First-principles data

1. V_O defect in the vicinity of the interface between HfO2/SiO2 and Si0.5Ge0.5(001) coherently strained to Si, 1.1 Å into the amorphous SiO2 from interface 1, the upper (001) face of Si0.5Ge0.5 against SiO2, total charge 0, reaction: Si-Si + H2O → Si-OH + H-Si: HSE06 (remark: one path at one site in one model; may include a change elsewhere in the stack; not checked against measurements) E_IS − E(site⁰) − E(H2O, gas) -0.09 eV, energy at the top of the minimum-energy path relative to the unreacted neutral site and isolated H2O 0.37 eV, E_FS relative to neutral site + H2O(g) -2.37 eV
2. near-interface O vacancy in a-SiO2/β-Ga2O3(-201), 5.1 Å into the amorphous SiO2 from interface 1, total charge 0, reaction: Si-Si + H2O → Si-OH + H-Si: HSE06 (remark: one path at one site in one model; an end point may not be fully relaxed; not checked against measurements) E_IS − E(site⁰) − E(H2O, gas) 0.45 eV, energy at the top of the minimum-energy path relative to the unreacted neutral site and isolated H2O 1.67 eV, E_FS relative to neutral site + H2O(g) -0.86 eV
3. a regular Si-O bond near the interface of nitrided SiO2 on Si(001), 0.9 Å into the amorphous SiO2 from interface 1, total charge 0, reaction: among the atoms of Si-O + H2O, a step that breaks O-H and forms Si-O and O-H: HSE06 (remark: one path at one site in one model; the reactants have a lower arrangement; not checked against measurements) E_IS − E(site⁰) − E(H2O, gas) -0.05 eV
4. O vacancy near the GeO2/Ge(001) interface (model 2), 1.5 Å into the Ge from interface 1, total charge 0, reaction: Ge-Ge + H2O → Ge-OH + H-Ge: HISS (remark: one path at one site in one model; not checked against measurements) E_IS − E(site⁰) − E(H2O, gas) -0.29 eV, energy at the top of the minimum-energy path relative to the unreacted neutral site and isolated H2O 2.02 eV
5. near-interface oxygen vacancy in a-HfO2/a-SiO2, structural model 2, 1.2 Å into the amorphous SiO2 from interface 1, total charge 0, reaction: Si-Si + H2O → Si-OH + H-Si: r2SCAN+rVV10 (remark: one path at one site in one model; not checked against measurements) E_IS − E(site⁰) − E(H2O, gas) -0.54 eV, energy at the top of the minimum-energy path relative to the unreacted neutral site and isolated H2O 1.45 eV, E_FS relative to neutral site + H2O(g) -0.86 eV
6. an O vacancy near the interface of HfO2/SiO2 on Si0.75Ge0.25(001) strained to Si, 1.2 Å into the amorphous SiO2 from interface 1, the upper (001) face of Si0.75Ge0.25 against SiO2, total charge 0, reaction: Si-Si + H2O → Si-OH + H-Si: HISS (remark: one path at one site in one model; may include a change elsewhere in the stack; not checked against measurements) E_IS − E(site⁰) − E(H2O, gas) -0.11 eV, energy at the top of the minimum-energy path relative to the unreacted neutral site and isolated H2O 0.37 eV, E_FS relative to neutral site + H2O(g) -2.62 eV
7. normal Hf-O bond in the near-interface region of HfO2 on Si(001), 1.7 Å into the amorphous HfO2 from interface 1, the upper (001) face of Si against HfO2, total charge 0, reaction: among the atoms of Hf-O + H2O, a step that breaks Si-O, Hf-O and O-H and forms Si-O, Si-O and O-H: HISS (remark: one path at one site in one model; not checked against measurements) E_IS − E(site⁰) − E(H2O, gas) 0.36 eV, E_FS relative to neutral site + H2O(g) 1.91 eV